1. O vacancy near the interface of m-HfO2(001) on a-SiO2, 0.8 Å into the monoclinic HfO2 from interface 2, total charge 0, reaction: among the atoms of the O vacancy + H2, a step that forms Hf-H: HISS (remark: one path at one site in one model; a more direct path may be much lower; a doubtful saddle; no saddle lies above both ends; not checked against measurements) energy of the transition state relative to the neutral site alone and H2 in the gas -0.50 eV